- NiLuO$_{3}$ (P2$_{1}$/c): r2SCAN+U bulk modulus B$_{0}$ 201 GPa
- Mn$_{5}$GeB$_{2}$ (I4/mcm): r²SCAN net magnetization 1.33 Bohr magnetons per atom
- TiVAs2 (P-3m1): r²SCAN crystallographic density D$_{x}$ 5.98 g cm⁻³, E$_{hull}$ (compound itself excluded from the hull) 6 meV atom⁻¹, crystal binding energy relative to isolated atoms 4.63 eV/atom, D(E$_{F}$) 0.53 per eV per atom
- Fe6AlSi (P4/mmm): r²SCAN volume per atom 11.7 A^3/atom
- Ni$_{3}$Co$_{3}$C (P$\bar{3}$m1): PBEsol crystallographic density D$_{x}$ 8.77 g cm⁻³, E$_{hull}$ (compound itself excluded from the hull) 108 meV atom⁻¹, D(E$_{F}$) 1.18 per eV per atom
- SrW3 (P-3m1): r²SCAN crystallographic density D$_{x}$ 9.86 g cm⁻³, E$_{hull}$ (compound itself excluded from the hull) 54 meV atom⁻¹, crystal binding energy relative to isolated atoms 6.37 eV/atom, D(E$_{F}$) 0.47 per eV per atom
- ZrV2S5 (P-1): r2SCAN+rVV10 largest site-resolved magnetic moment 1.81 Bohr magnetons, saturation magnetic polarisation J$_{s}$ 0.00 T, absolute spin polarisation at the Fermi level 0.00 %
- WIr$_{2}$O$_{6}$ (Pbcn): B3LYP net magnetization 0.00 Bohr magnetons per atom
- Zr3Se5 (C2/m): r2SCAN+rVV10 net magnetization 0.00 Bohr magnetons per atom
- VSnGa$_{2}$O$_{4}$ (P3): r2SCAN+U+rVV10 (remark: the magnetic order is undecided) net magnetization 0.25 Bohr magnetons per atom
- NbAlPtO$_{6}$ (Pna2$_{1}$): r²SCAN E$_{f}$ -2.15 eV/atom
- ordered Hf$_{0.5}$Ti$_{0.5}$O$_{2}$ (I4$_{1}$/a): r²SCAN crystallographic density D$_{x}$ 7.57 g cm⁻³, E$_{hull}$ (compound itself excluded from the hull) 19 meV atom⁻¹, crystal binding energy relative to isolated atoms 7.28 eV/atom; vs experiment: Hf0.5Ti0.5O2 (Pbcn): density = 7.21 g/cm³
- Be$_{2}$Co (I4/mmm): r²SCAN crystallographic density D$_{x}$ 5.13 g cm⁻³, E$_{hull}$ (compound itself excluded from the hull) 27 meV atom⁻¹, crystal binding energy relative to isolated atoms 4.30 eV/atom, D(E$_{F}$) 0.28 per eV per atom
- Na$_{3}$SiB$_{3}$O$_{8}$ (P$\bar{4}$): HSE06 calculated min. direct gap 7.60 eV
- FeMn$_{3}$Nb$_{12}$ (Fm$\bar{3}$): r²SCAN bulk modulus B$_{0}$ 162 GPa
- YNiRuIrPdZn (Cm): r²SCAN E$_{f}$ -0.47 eV/atom
- rhombohedral Y2MnAl3 (R-3m): r²SCAN largest site-resolved magnetic moment 3.73 Bohr magnetons, saturation magnetic polarisation J$_{s}$ 0.34 T, absolute spin polarisation at the Fermi level 35 %, energetic preference for ferromagnetism over the lowest-lying alternative ordering 7 meV per magnetic atom
- GaZnPO (P2$_{1}$): r2SCAN+rVV10 crystallographic density D$_{x}$ 4.75 g cm⁻³, E$_{hull}$ (compound itself excluded from the hull) 61 meV atom⁻¹, crystal binding energy relative to isolated atoms 3.83 eV/atom
- TiHf$_{7}$Th$_{14}$O$_{44}$ (P1): r²SCAN E$_{hull}$ (compound itself excluded from the hull) 41 meV atom⁻¹
- Pd$_{8}$NiSr$_{3}$ (R3m), (01$\bar{1}$2) facet: r²SCAN surface energy σ 1.22 J m⁻²
- CoCuSe$_{2}$ (P$\bar{4}$2m), double counting: fixed, bands: pbesol, kelvin: 600: PBEsol+DMFT at 600 K with a fixed double counting share of the density of states projected onto magnetic ions at the poorer gap edge in dynamical mean-field theory (0 if there is no gap or a wide band sets it) 0.00 %
- TiZn$_{4}$O$_{5}$ (P6$_{3}$/mmc): r2SCAN+U crystallographic density D$_{x}$ 5.34 g cm⁻³, E$_{hull}$ (compound itself excluded from the hull) 207 meV atom⁻¹, D(E$_{F}$) 0.14 per eV per atom
- Co2CrGe (P63/mmc): r²SCAN volume per atom 12.5 A^3/atom
- YAu3P2 (Ibam): r2SCAN+rVV10 net magnetization 0.00 Bohr magnetons per atom